DFT results

Calculations on trigonal Sc3As2Se (space group P-3m1) with r²SCAN+rVV10 yield a modulus of rigidity (G) of 63 GPa and an elastic modulus (E) of 153 GPa.

Calculations on orthorhombic Y2Ir3Ge5 (space group Ibam) with r²SCAN yield a modulus of rigidity (G) of 57 GPa and an elastic modulus (E) of 152 GPa.

With r²SCAN, we obtain for Y2PS (space group R-3m) a modulus of rigidity (G) of 62 GPa and an elastic modulus (E) of 153 GPa.

With r²SCAN, we obtain for orthorhombic HfTi3N (space group Pmn21) a modulus of rigidity (G) of 62 GPa and an elastic modulus (E) of 163 GPa.

With r²SCAN, we obtain for Hf4NbN5 (space group R-3m) a modulus of rigidity (G) of 155 GPa and an elastic modulus (E) of 392 GPa.

Calculations on rhombohedral BaPb2Bi2 (space group R-3m) with r²SCAN yield a modulus of rigidity (G) of 15 GPa and an elastic modulus (E) of 39 GPa.

With r²SCAN, we obtain for orthorhombic BaPd3Au2 (space group Cmmm) a modulus of rigidity (G) of 41 GPa and an elastic modulus (E) of 109 GPa.

With r²SCAN, we obtain for tetragonal BaIrGe3 (space group I4mm) a modulus of rigidity (G) of 48 GPa and an elastic modulus (E) of 122 GPa.

With r²SCAN+rVV10, we obtain for chalcopyrite AgAlSe2 a modulus of rigidity (G) of 16 GPa and an elastic modulus (E) of 44 GPa.

Calculations on orthorhombic ZrSe5 (space group Cmcm) with r²SCAN+D4 yield a modulus of rigidity (G) of 13 GPa and an elastic modulus (E) of 34 GPa.

With r²SCAN, we obtain for orthorhombic SrCaCu2 (space group Pmma) a modulus of rigidity (G) of 17 GPa and an elastic modulus (E) of 44 GPa.

With r²SCAN, we obtain for SrIn2O4 (space group Pnma) a modulus of rigidity (G) of 71 GPa and an elastic modulus (E) of 184 GPa.

With r²SCAN, we obtain for orthorhombic TaCoSi (space group Pnma) a modulus of rigidity (G) of 150 GPa and an elastic modulus (E) of 377 GPa.

Calculations on cubic Li2IrIn (space group F-43m) with r²SCAN yield a modulus of rigidity (G) of 31 GPa and an elastic modulus (E) of 83 GPa.

With r²SCAN, we obtain for Nb8Rh23Zn (space group P4/mmm) a modulus of rigidity (G) of 146 GPa and an elastic modulus (E) of 371 GPa.

Calculations on monoclinic Ba2MgBr6 (space group P21/c) with r²SCAN+rVV10 yield a modulus of rigidity (G) of 11 GPa and an elastic modulus (E) of 29 GPa.

With r²SCAN+rVV10, we obtain for orthorhombic HfBeBi (space group Cmcm) a modulus of rigidity (G) of 31 GPa and an elastic modulus (E) of 77 GPa.

With r²SCAN, we obtain for CsV3O8 (space group P21/m) a modulus of rigidity (G) of 17 GPa and an elastic modulus (E) of 43 GPa.

With r²SCAN, we obtain for orthorhombic La3InTe2 (space group Immm) a modulus of rigidity (G) of 26 GPa and an elastic modulus (E) of 67 GPa.

With r²SCAN, we obtain for rhombohedral Sr6YSc(BO3)6 (space group R-3) a modulus of rigidity (G) of 46 GPa and an elastic modulus (E) of 115 GPa.

Calculations on orthorhombic Rb2MoF8 (space group Pnma) with r²SCAN+rVV10 yield a modulus of rigidity (G) of 11 GPa and an elastic modulus (E) of 29 GPa.

Calculations on CaMg4Zn2 (space group Cmmm) with r²SCAN yield a modulus of rigidity (G) of 18 GPa and an elastic modulus (E) of 47 GPa.

Calculations on tetragonal VO(PO4) (space group P4/n) with r²SCAN+rVV10 yield a modulus of rigidity (G) of 52 GPa and an elastic modulus (E) of 119 GPa.

With r²SCAN+U, we obtain for triclinic Sr16V7WO32 (space group P-1) a modulus of rigidity (G) of 81 GPa and an elastic modulus (E) of 203 GPa.